orthorhombic Al3AgTi2 (space group Cmmm, orthorhombic), (010)-oriented surface, 12.4 Å thick film by EAM (force field) -> surface energy 1.28 J/m2
Cr3C2 (space group Cmcm), (110) surface, 10.7 Å film by r2SCAN meta-GGA -> surface energy 3.07 J/m2
monoclinic TlCs2As (space group P21/m, monoclinic), (010)-oriented surface, 5.0 Å thick film by WC (remark: doubtful: it includes the strain energy of another functional's geometry) -> surface energy 0.20 J/m2
cubic AlZnCuNi (space group F-43m, cubic), (110)-oriented surface, 6.1 Å thick film by DFT-LDA (remark: doubtful: it includes the strain energy of another functional's geometry) -> surface energy 2.00 J/m2
hexagonal Rh2Cr (space group P-62m, hexagonal), (10-10)-oriented surface, 18.4 Å thick film by MACE-MPA-0 (machine-learned potential) -> surface energy 2.14 J/m2
orthorhombic Pd2B (space group Pnnm, orthorhombic), (001)-oriented surface, 4.7 Å thick film by HSE06 hybrid DFT (remark: doubtful: it includes the strain energy of another functional's geometry) -> surface energy 1.99 J/m2
tetragonal Ga4Co5Ge (space group P4/mmm, tetragonal), (110)-oriented surface, 8.0 Å thick film by r2SCAN meta-GGA (remark: doubtful) -> surface energy 1.39 J/m2
BiInSe3 (space group Pnma), (010) surface, 4.1 Å film by r2SCAN meta-GGA -> surface energy 0.20 J/m2
tetragonal NiPt2Fe (space group I-4m2, tetragonal), (100)-oriented surface, 7.4 Å thick film by PET-OMat-S (machine-learned potential) -> surface energy 2.10 J/m2
hexagonal AgScGe (space group P-6m2, hexagonal), (11-20)-oriented surface, 4.3 Å thick film by HSE06 hybrid DFT (remark: doubtful: it includes the strain energy of another functional's geometry) -> surface energy 1.10 J/m2
tetragonal Ag3MnSe4 (space group I-42m, tetragonal), (100)-oriented surface, 11.7 Å thick film by AM05 (remark: doubtful: it includes the strain energy of another functional's geometry) -> surface energy 0.09 J/m2
monoclinic AlCuAg (space group P21/m, monoclinic), (010)-oriented surface, 4.4 Å thick film by vdW-DF-C09 -> surface energy 1.44 J/m2
trigonal Co2CdF6 (space group P-31m, trigonal), (10-10)-oriented surface, 9.0 Å thick film by r2SCAN meta-GGA -> surface energy 0.84 J/m2
Cu2HgSiSeTe3 (space group Cm), (010) surface, 4.3 Å film by HSEsol (remark: doubtful: it includes the strain energy of another functional's geometry) -> surface energy 0.38 J/m2
tetragonal ordered Cd0.8Zn0.2Te (space group I-4, tetragonal), (100)-oriented surface, 15.2 Å thick film by HSE06 hybrid DFT -> surface energy 0.49 J/m2
tetragonal Al5Cu3NiCo (space group P4mm, tetragonal), (110)-oriented surface, 4.1 Å thick film by HSE06 hybrid DFT (remark: doubtful: it includes the strain energy of another functional's geometry) -> surface energy 1.33 J/m2
rhombohedral AlGaPdLa (space group R3m, rhombohedral), (11-20)-oriented surface, 4.2 Å thick film by r2SCAN meta-GGA -> surface energy 1.27 J/m2
trigonal Ga2Ni2YMg (space group P-3m1, trigonal), (10-10)-oriented surface, 14.4 Å thick film by vdW-DF2 (remark: doubtful: it includes the strain energy of another functional's geometry) -> surface energy 1.26 J/m2
Y2LuScO6 (space group P21/c), (010) surface, 5.5 Å film by MACE-MPA-0 (machine-learned potential) -> surface energy 1.28 J/m2
trigonal CuNiCo2 (space group P3m1, trigonal), (11-20)-oriented surface, 6.2 Å thick film by DFT (PBEsol) -> surface energy 2.66 J/m2
CoSn2 (space group I4/mcm), (101) surface, 8.2 Å film by DFT (PBEsol) -> surface energy 0.93 J/m2
Pb4S3Se (space group P21/m), (001) surface, 11.9 Å film by DFT-LDA (remark: doubtful: it includes the strain energy of another functional's geometry) -> surface energy 0.28 J/m2
Sc5PS4 (space group Immm), (010) surface, 10.3 Å film by r2SCAN meta-GGA -> surface energy 0.69 J/m2
tetragonal Au2Mg4Ca (space group P42/mnm, tetragonal), (001)-oriented surface, 6.7 Å thick film by r2SCAN+SOC (remark: doubtful: it includes the strain energy of another functional's geometry) -> surface energy 0.96 J/m2
tetragonal HfMgSb (space group P4/nmm, tetragonal), (001)-oriented surface, 22.0 Å thick film by PET-MAD-S 1.6 (machine-learned potential) -> surface energy 0.68 J/m2
tetragonal TlHBr2 (space group I4/mcm, tetragonal), (100)-oriented surface, 3.7 Å thick film by SevenNet-0 (machine-learned potential) -> surface energy 0.07 J/m2
orthorhombic ordered In0.2Ga0.8Sb (space group Imm2, orthorhombic), (010)-oriented surface, 10.9 Å thick film by BEEF-vdW (remark: doubtful: it includes the strain energy of another functional's geometry) -> surface energy 0.48 J/m2
orthorhombic ordered K0.5Li0.5Br (space group Cmcm, orthorhombic), (010)-oriented surface, 14.5 Å thick film by mBEEF (remark: doubtful: it includes the strain energy of another functional's geometry) -> surface energy 0.27 J/m2
orthorhombic Ni3P (space group Cmcm, orthorhombic), (001)-oriented surface, 16.4 Å thick film by r2SCAN+rVV10 -> surface energy 2.46 J/m2
monoclinic Fe2Ca2Ge2N (space group C2/m, monoclinic), (010)-oriented surface, 7.9 Å thick film by r2SCAN+rVV10 (remark: doubtful: it includes the strain energy of another functional's geometry) -> surface energy 1.79 J/m2
tetragonal Cu5AgPt4 (space group P4/mmm, tetragonal), (101)-oriented surface, 8.1 Å thick film by EAM (force field) -> surface energy 2.22 J/m2
monoclinic Rb2TeO2F4 (space group C2/m, monoclinic), (110)-oriented surface, 15.6 Å thick film by r2SCAN+D4 -> surface energy 0.27 J/m2